DFT results

## cesium magnesium tribromide (P63/mmc)
DFT (PBEsol) results
bulk modulus: 15 GPa

## TiCuGaAl (Pmmm)
PET-OMAD-S (machine-learned potential) results
bulk modulus: 114 GPa

## Ag2GaAlO4 (P-6m2)
PET-OMAD-S+D3(BJ) (machine-learned potential) results
bulk modulus: 166 GPa

## SrReF6 (R-3)
SevenNet-0+D3(BJ) (machine-learned potential) results
remark: doubtful: it relaxed to a cell whose proportions differ from the given one's by over 8%
bulk modulus: 12 GPa

## Ag2HgSnS3Se (Cm)
PET-MAD-S 1.6 (machine-learned potential) results
bulk modulus: 46 GPa

## MgZn2SeTeS (Cm)
DFT (r2SCAN) results
bulk modulus: 56 GPa

## HfTaS3Se (P3m1)
rVV10 results
bulk modulus: 42 GPa

## NaLiSn2Br6 (R3)
DFT (PBEsol) results
bulk modulus: 18 GPa